| compound | space group | case | functional | remark | result |
|---|---|---|---|---|---|
| Ba2PtGe3 | No. 191 | - | DFT-r2SCAN | - | shear modulus G 36 GPa; elastic modulus (E) 88 GPa |
| calcium dihydrogen diphosphate | No. 15 | - | r²SCAN+rVV10 | - | compression modulus 53 GPa |
| B2 LuAu | Pm-3m | - | HSE06, intrinsic part, bands filled at 300 K | - | intrinsic spin Hall conductivity calculated with HSE06 294 ħ/e S/cm; HSE06 intrinsic SHC for a spin current polarized along its flow direction 0 ħ/e S/cm |
| Mg2WPt9(111) slab | No. 123 | - | DFT-r2SCAN | - | work function φ 4.88 eV |
| LiTiVO4 | No. 74 | - | r²SCAN+U | - | shear modulus G 72 GPa; elastic modulus (E) 183 GPa |
| Sc3SbTe2 | No. 166 | spin-orbit: if heavy | Eliashberg theory (on r²SCAN's linear response, with PBEsol's spin-orbit correction) | - | isotropic Migdal–Eliashberg critical temperature 0.0 K; anisotropic Eliashberg Tc with the r2SCAN functional (incl. SOC correction, if any) 0.0 K; λ 0.24; ω_log (r2SCAN, with any SOC correction) 16.1 meV; Sommerfeld constant from r2SCAN with any spin-orbit coupling correction included 8.58 mJ/(mol K²); λep⟨(ħω)²⟩ in r²SCAN, including any correction for spin–orbit coupling 88 meV² |
| CuIn3P2Se2 | P-4m2 | - | r²SCAN+rVV10 | - | magnetic moment 0.00 μ_B/atom |
| ordered CdSnSb0.5P1.5(310) slab | No. 5 | - | DFT-r2SCAN | may be polar | E_surf 0.64 J/m2 |